Computed values

- Ni6In2N (Fm-3m), (111) surface, 4.3 Å thin film: LDA work function 4.92 eV